Ru diffusion in the Σ9 symmetric tilt grain boundary of fcc Ir with (221) boundary plane and [1-10] tilt axis by r2SCAN (remark: this method missed its lab check) → activation energy including any defect formation (along [1-10]) 2.99 eV, activation energy including any defect formation (along [11-4]) 3.14 eV
Al GB diffusion in fcc Cu (along the Σ7 (321)[-111] symmetric tilt GB) by RPBE (remark: the same calculation in r2SCAN missed its lab check) → activation energy including any defect formation (along [-111]) 0.94 eV, activation energy including any defect formation (along [1-45]) 0.94 eV, activation energy in the easiest direction minus the bulk's -0.70 eV, activation energy in the easiest direction minus the bulk's, plus the segregation energy -0.77 eV